epsilon1-Cu3Ge (Pmmn, orthorhombic), gallium dissolved at low concentration by DFT-r2SCAN (remark: it replaces Ge) -> ΔH_soln (at solute saturation) -0.05 eV, ΔV -1.0 Å³ per solute atom
Nb5Ge3 (I4/mcm), dilute Y solute by DFT-r2SCAN (remark: it replaces Nb) -> ΔH_soln (at solute saturation) 1.48 eV, ΔV 9.4 Å³ per solute atom